First-principles data

With N12, we obtain for NbIr [P4/mmm] (+1.6% biaxial strain in the (110) plane, other dimensions held) a DOS within ~0.2 eV of EF of 0.863 states/eV per atom, an avg. Fermi velocity vF of 5.870 10⁵ m/s, an energy relative to the unstrained structure of 12.90 meV per atom and an average of the two in-plane principal stresses (tension taken as positive) of 8.858 GPa.
With GGA-PBEsol, we obtain for In3AsSb2 [P-3m1] a lowest Γ-point phonon frequency excluding acoustic modes (imaginary reported as negative) of 56.76 1/cm.